First-principles data

Crystal	Symmetry	Method	Calculated Eg [eV]	observed
SnPd2Sr2	Fdd2	r2SCAN meta-GGA	0.00	-
Al2P2Se6	R3	HSE06 hybrid DFT	1.11	-
Ni2AuIn	P4/mmm	HSE06 hybrid DFT	0.00	-
TlCu2TeSe	I4mm	r2SCAN meta-GGA	0.00	-
Li2CuScO4	I-4m2	HSE06 hybrid DFT	1.85	-
AlCuIrNb	F-43m	HSE06 hybrid DFT	0.52	-
SnCoTi	Pnma	r2SCAN meta-GGA	0.00	-
Ac2PbCaO6	P2_1/c	HSE06 hybrid DFT	3.82	-
VOF2	Cc	HSE06 hybrid DFT	3.25	-
FeCu2Ba2F12	P-1	HSE06 hybrid DFT	0.69	-
In2Ti5Si2	Cmce	r2SCAN meta-GGA	0.00	-
ZnCu12Ge3	P4/mmm	r2SCAN meta-GGA	0.00	-
IrSbP	P2_1/c	HSE06 hybrid DFT	1.46	-
MnNi3Na4O8	C2/m	HSE06 hybrid DFT	1.69	-
BiSnSr2As	P2_1/m	HSE06 hybrid DFT	0.42	-
Na2PtF6	P321	HSE06 hybrid DFT	5.03	-
Cs2GeSe3	C2/m	HSE06 hybrid DFT	2.67	-
CoCaNa2Cl6	R3	HSE06 hybrid DFT	4.61	-
CoLa2	C2/m	r2SCAN meta-GGA	0.00	-
Nb2F13	P-1	HSE06 hybrid DFT	3.04	-
Nb6Ta5Hf	Immm	r2SCAN meta-GGA	0.00	-
FeZn2K3F9	C2/m	HSE06 hybrid DFT	3.40	-
UFeBa3S6	R-3c	HSE06 hybrid DFT	2.28	-
CrCoGeO6	P4_2nm	r²SCAN+U	0.00	-
alpha-magnesium orthogermanate	-	GW (G0W0 from r²SCAN)	6.85	Mg2GeO4 (spinel, Fd-3m): optical gap = 5.1 eV (film, spectroscopic ellipsometry)
MoMgRbCl6	P312	HSE06 hybrid DFT	3.73	-
PaEuO4	R-3m	HSE06 hybrid DFT	3.78	-
MgLiCl3	C2/m	r2SCAN meta-GGA	6.48	-
AgNaKF6	C2	r2SCAN meta-GGA	0.70	-
Fe2HgBr8	C2/m	HSE06 hybrid DFT	2.37	-
Pu3Cs3SbS8	R-3m	HSE06 hybrid DFT	0.00	-
PtMgCuO4	Imma	HSE06 hybrid DFT	3.16	-